DFT results

## rutile SnO2, substitutional Li impurity at the Sn site, 1/8 substitution
r2SCAN+rVV10 results
calculated gap between filled and empty levels: 0.000 eV

## ScPdCu (Cmcm)
DFT-r2SCAN results
volume: 16.3 Å³/atom

## Sn3Te (P4/mmm), (110) surface, 12.3 Å film
PET-OMat-S (machine-learned potential) results
surface energy: 0.18 J/m2

## YbScBi4O8I2 (I4/mmm, #139)
MACE-MPA-0 (machine-learned potential) results
shear modulus (Hill average): 28.47 GPa
Young's modulus (Hill average): 74.58 GPa
highest zone-centre vibration of the computed cell: 551.9 cm⁻¹
energy of mixing from YbBi2O4I and ScBi2O4I in the P4/mmm structure: -24.05 meV/atom
Poisson's ratio (Hill average): 0.310
longitudinal speed of sound in a polycrystal: 3.583 km/s

## Ag2ZnSiTe4 (I-42m), Ge substituting for Si, 1 in 5
DFT-HSE06 results
calculated widest gap near the Fermi level: 0.823 eV
calculated gap between filled and empty levels: 0.823 eV

## HoMn2Si2 (I4/mmm, #139)
SCAN+rVV10 results
energy of formation: -0.68 eV/atom

## YGaCu2O4 (Imm2)
DFT-PBEsol results
volume: 13.0 Å³/atom

## YMnGe (Pnma, #62), neutral Mn vacancy, pure-element reservoirs, 24-atom supercell
DFT-r2SCAN results
defect formation energy: 0.93 eV

## ZnTa2O6 (Imm2, #44)
MACE-MPA-0 (machine-learned potential) results
lowest optical phonon at the zone centre (negative if imaginary): 74.20 cm⁻¹

## V3Mo2 (R-3m), neutral V vacancy (next to 7 Mo and 7 V), 35-atom cell, Mo-rich
DFT-HSE06 results
remark: doubtful: it includes the strain energy of another functional's geometry
defect formation energy: 3.54 eV

## HfZr2Ru3Ge2Si (Amm2, #38)
DFT-HSE06 results
calculated band gap: 0.00 eV

## NbWGeSi3 (P4mm, #99), neutral N interstitial, pure-element reservoirs, 24-atom supercell
DFT-r2SCAN results
defect formation energy: 2.77 eV

## CuAl2O4 (I41/amd, #141)
DFT-PBEsol results
lattice constant a: 5.713 Å
lattice constant c: 8.079 Å

## Sn2CdSeTe2 (C2, #5)
DFT-PBEsol results
volume: 28.1 Å³/atom

## BaBePH (P3m1, #156), (11-20) surface plane, 6.0-Å-thick slab
DFT-r2SCAN results
surface energy: 0.61 J/m2

## KMnCl3 (I4/mcm, #140)
DFT-PBEsol results
largest spin moment on one atom: 4.302 μB
expt.: KMnCl3 (β, Pnma): ordered moment = 3.78 μB (for Mn, spiral magnetic structure)

## Ba3In2Ge4 (C2/m), (110) surface, 8.4 Å film
DFT-HSE06 results
calculated band gap: 0.21 eV

## CrIrAl2 (Fm-3m, #225), neutral Al vacancy, 32-atom host supercell
DFT-r2SCAN results
density of states within about 0.4 eV of the Fermi level: 0.216 states/eV per atom
spin polarisation near the Fermi level: 16.21 %
net spin moment of the cell: 25.05 μB
largest spin moment on one atom: 3.188 μB

## Sn4GeSe10 (P-3m1), V substituting for Sn (site 2 of 2), 1 in 12
HSE06+D3(BJ) results
remark: doubtful: it includes the strain energy of another functional's geometry
substitution energy: -0.08 eV

## TiRh3 (Pm-3m, #221), substitutional Sb impurity at the Rh site, 1/24 substitution
DFT (LDA) results
remark: doubtful: it includes the strain energy of another functional's geometry
substitution energy: -0.72 eV

## ordered Mg0.2Hg0.8Se0.2Te0.8 (Imm2, #44)
HISS results
calculated smallest direct gap: 0.597 eV

## CaRhPtGa2 (P4/nmm, #129)
v2-sregTM results
remark: doubtful
density of states within about 0.2 eV of the Fermi level: 0.356 states/eV per atom

## ordered Hf0.25Ti0.5Zr0.25O2 (I-4, #82)
MACE-MPA-0 (machine-learned potential) results
volume: 11.0 Å³/atom

## wurtz-kesterite Ag2FeSiS4
PBE0 results
calculated widest gap near the Fermi level: 3.316 eV
calculated gap between filled and empty levels: 3.316 eV
largest spin moment on one atom: 3.542 μB